{"compound": "Al(C₂H₅)₃F adsorbed on the Al/Ru termination of RuAl(110)", "method": "RPBE//rev-vdW-DF2", "remark": "the same calculation in rev-vdW-DF2 missed its lab check; a bond is so stretched that an adsorbate may be little more than its pieces; some starts fell apart, so it may be short-lived", "formation energy taking Al(s), CH₄(g), HF(g) and H₂(g) as the reference states [eV]": 3.75}
{"compound": "surface-bound CHCHCHCH on aluminum-terminated Ni₂Al₃(101̄1)", "method": "RPBE//rev-vdW-DF2", "remark": "the same calculation in rev-vdW-DF2 missed its lab check", "formation energy referenced to gas-phase CH₄ and H₂ [eV]": 4.93}
{"compound": "silicon vacancy close to the interface between a SiO₂ overlayer and 4H-SiC(112̄0)", "system": "2.3 Å into the 4H-SiC from interface 1, at a site bonded to 4 C, Fermi level at the VBM of 4H-SiC, against Si", "method": "HSE06", "remark": "one site in one model; the defect moves or rebonds away from this site; its rebonding leaves an atom further out short of a bond; not checked against measurements", "E_f (q = +2) [eV]": 3.71, "E_f (q = +1) [eV]": 4.81}
{"compound": "H adatom on Ir(111) precovered with 5.0 CH₃C per nm²", "system": "supercell area of 1.61 nm²", "method": "RPBE//rev-vdW-DF2", "remark": "the same calculation in rev-vdW-DF2 missed its lab check on clean surfaces", "formation energy w.r.t. H₂ gas [eV]": -0.27}
{"compound": "CH₃O adsorbed on Ru(0001) precovered with 0.6 cymene per nm²", "system": "1.59 nm² cell, cymene: p-cymene", "method": "RPBE//rev-vdW-DF2", "remark": "the same calculation in rev-vdW-DF2 missed its lab check on clean surfaces", "formation energy relative to CH₄(g), H₂O(g) and H₂(g) [eV]": 1.28}
{"compound": "Cu(C2H4) adsorbed on Al/Cu-terminated θ-CuAl2(101)", "method": "rev-vdW-DF2", "remark": "this method missed its lab check", "formation energy relative to Cu(s), CH₄(g) and H₂(g) [eV]": 1.79}
{"compound": "OH/Rh(211) with 1.7 acac nm⁻² preadsorbed", "system": "1.78 nm² cell, acac: acetylacetonate", "method": "rev-vdW-DF2", "remark": "this method missed its lab check on clean surfaces", "formation energy referenced to gas-phase H₂O and H₂ [eV]": -0.56}
{"compound": "H_i near the a-HfO₂/a-Al₂O₃ interface", "system": "depth 1.1 Å from interface 1 into amorphous Al₂O₃, bonded to 1 O (charge +1), to 1 Al + 1 Hf (charge -1), EF at VBM(a-HfO₂), relative to gas-phase H₂ molecules", "method": "HSE06", "remark": "one site in one model; not checked against measurements", "E_f (q = 0) [eV]": 2.36, "E_f (q = -1) [eV]": 4.39}
{"compound": "an O vacancy near the interface of HfO2 on GaAs(110)", "system": "4.2 Å into the amorphous HfO2 from interface 1, the upper (110) face of GaAs against HfO2, at a site bonded to 4 Hf, Fermi level at the VBM of GaAs, against O2 molecules", "method": "HISS", "remark": "one site in one model; the defect moves or rebonds away from this site; a lower structure may be missing; not checked against measurements", "E_f (q = +2) [eV]": 3.39}
{"compound": "Cl interstitial in 4:2:3 (In:Ga:Zn) amorphous In-Ga-Zn oxide", "system": "at a site where it rests at charge -1 as a chloride ion, with Cl bonded to Zn at 2.62 Å, In at 2.71 Å, Zn at 2.78 Å, In at 2.82 Å, In at 2.82 Å, Fermi level at the conduction band minimum, against ½Cl2", "method": "r2SCAN", "remark": "a learned potential made the glass; not checked against measurements; one site in one model; includes a lasting rearrangement of the glass", "E_f (q = -1) [eV]": -1.50}
{"compound": "V_Ga near the Al₂O₃/In₀.₅Ga₀.₅As(110) interface", "system": "5.0 Å into the In0.5Ga0.5As from interface 1, the upper (110) face of In0.5Ga0.5As against Al2O3, at a site bonded to 4 As, Fermi level at the VBM of In0.5Ga0.5As, against α-Ga", "method": "HISS", "remark": "one site in one model; includes a wider rearrangement of the stack; not converged with the cell's size; a hybrid's energy for a metal is a doubtful reference; not checked against measurements", "E_f (q = -3) [eV]": 4.99}
{"compound": "HfH(cyclo[CCHCHCHCH])Cp(NH)Cl adsorbed on Hf/N-terminated HfN(100)", "method": "optB88-vdW//rev-vdW-DF2", "remark": "the same calculation in rev-vdW-DF2 missed its lab check; some starts fell apart, so it may be short-lived", "ΔEf (vs. Hf(s), CH₄(g), HCl(g), NH₃(g), H₂(g)) [eV]": 2.93}
{"compound": "NH adsorbed on the Al(CH₃)-precovered (5.3 nm⁻²), Al/Ni-terminated NiAl(110) surface", "system": "supercell area of 0.94 nm²", "method": "rev-vdW-DF2", "remark": "this method missed its lab check on clean surfaces; an adsorbed state may be short-lived", "formation energy referenced to gas-phase NH₃ and H₂ [eV]": 0.01, "change in adsorption energy relative to the clean surface (positive = weaker binding) [eV]": 0.32}
{"compound": "amorphous indium gallium oxide (In:Ga = 1:5 in atomic ratio) with interstitial oxygen", "system": "site whose q = 0 relaxed structure is a peroxide, Ga–O distances 2.00 and 2.09 Å to one O and 1.87 and 1.99 Å to its partner, n-type limit with EF at the CBM, ½O₂ reservoir", "method": "HISS", "remark": "a learned potential made the glass; not checked against measurements, and a related check on crystals missed; one site in one model; includes a lasting rearrangement of the glass", "E_f (q = 0) [eV]": 1.12}
{"compound": "cyclo[CH(SiH)CHCHCHCH] adsorbed on Si-terminated Mo5Si3(110)", "method": "rev-vdW-DF2", "remark": "this method missed its lab check", "formation energy relative to SiH₄(g), CH₄(g) and H₂(g) [eV]": 4.38}
{"compound": "SiFI₂ adsorbed on the (110) facet of tetragonal-phase MoSi₂ terminated by molybdenum and silicon", "method": "rev-vdW-DF2", "remark": "this method missed its lab check", "E_form using HF, SiH₄, HI and H₂ gases as references [eV]": -5.24}
{"compound": "interstitial H near the interface of SiO2 on the polar faces of Al0.25Ga0.75N", "system": "3.4 Å into the Al0.25Ga0.75N from interface 1, the metal face, (0001), of Al0.25Ga0.75N against SiO2, bonded to 1 N at charge +1, bonded to 2 Al + 1 Ga at charge -1, Fermi level at the VBM of Al0.25Ga0.75N, against H2 molecules", "method": "HSE06", "remark": "one site in one model; the H stays a proton, with its electrons on the stack's own atoms; not checked against measurements", "E_f (q = 0) [eV]": 2.65}
{"compound": "interstitial H in the Si₃N₄/Si(111) interface region", "system": "interface 1, 5.4 Å deep in a-Si₃N₄, charge +1 with 1 N neighbours, charge -1 with 1 Si neighbours, Fermi energy at the silicon valence-band top, H₂-molecule reservoir", "method": "HISS", "remark": "one site in one model; its depth differs with its charge; not checked against measurements", "E_f (q = -1) [eV]": 2.23}
{"compound": "F_O in amorphous In-Ga-Zn-O (In:Ga:Zn = 3:2:1)", "system": "on the oxygen site formerly bound to gallium at 1.87 Å, zinc at 2.04 and 2.09 Å and indium at 2.10 Å, Fermi energy at the conduction band edge, with respect to ½F₂ and ½O₂", "method": "HSE06", "remark": "a learned potential made the glass; not checked against measurements; one site in one model; includes a lasting rearrangement of the glass", "E_f (q = +1) [eV]": -0.81}
{"compound": "ring fragment cyclo[C(CH₃)(SiCl)CHCHCHCH] on Si-terminated ZrSi₂(021), axes c < a < b", "method": "rev-vdW-DF2", "remark": "this method missed its lab check", "E_form using CH₄, SiH₄, HCl and H₂ gases as references [eV]": 4.47}
{"compound": "Al(N(CH₃)₂)3F on Al-terminated D0_23 ZrAl₃(110)", "method": "RPBE//rev-vdW-DF2", "remark": "the same calculation in rev-vdW-DF2 missed its lab check", "ΔEf (vs. Al(s), CH₄(g), NH₃(g), HF(g), H₂(g)) [eV]": 4.04}
{"compound": "missing aluminum atom near the interface of Al₀.₂₅Ga₀.₇₅N coherently grown on GaN(0001)", "system": "3.5 Å into the Al0.25Ga0.75N from interface 2, the N face, (000-1), of GaN against Al0.25Ga0.75N, at a site bonded to 4 N, Fermi level at the VBM of GaN, against fcc Al", "method": "HISS", "remark": "one site in one model; a broken-symmetry spin state; a hybrid's energy for a metal is a doubtful reference; not checked against measurements", "E_f (q = +1) [eV]": 8.70}
{"compound": "SiH₃SiH₂ on the Si-terminated (110) surface of Mo₃Si precovered with 7.4 Br/nm²", "system": "supercell area of 1.35 nm²", "method": "r2SCAN+rVV10//rev-vdW-DF2", "remark": "the same calculation in rev-vdW-DF2 missed its lab check on clean surfaces; the layer rearranges into a higher form than its reference, and a lower one may exist; an adsorbed state may be short-lived", "formation energy referenced to gas-phase SiH₄ and H₂ [eV]": 0.14}
{"compound": "interstitial Cl in amorphous Ga-Zn oxide (Ga:Zn = 5:1)", "system": "mean over sites, Fermi level at the conduction band minimum, against ½Cl2", "method": "HISS", "remark": "a learned potential made the glass; not checked against measurements", "E_f (q = -1) [eV]": -1.69}